Computed values

Within r2SCAN+rVV10, SnTe2 (I-42d) is found to have a ratio of bulk modulus to shear modulus of 1.62, a compressional wave velocity of 2.41 km s⁻¹, a shear sound velocity of 1.40 km s⁻¹, a mean sound velocity v_m of 1.55 km s⁻¹, a θ_D of 138 K and a minimum phonon thermal conductivity of 0.26 W/mK. Within r²SCAN, SnInZr₆ (P-6m2) is found to have an ε_1 at 633 nm of 0.40 and an imaginary part of the dielectric constant at a wavelength of 633 nm of 21. Within r²SCAN, Ni₄Mn (Immm) is found to have an average Bader volume of Mn of 10.5 Å^3 and an average Bader volume of Ni of 11.3 Å^3. potassium strontium vanadate (Pnma) was studied in r2SCAN shifted to the HSE06 gap, where its refractive index extrapolated to infinite wavelength equals 1.84, its high-frequency dielectric constant equals 3.40, its n at 589 nm equals 1.88, its zero-frequency electronic birefringence Δn(0) equals 0.014, its Δn at 589 nm equals 0.014 and its V_d equals 33.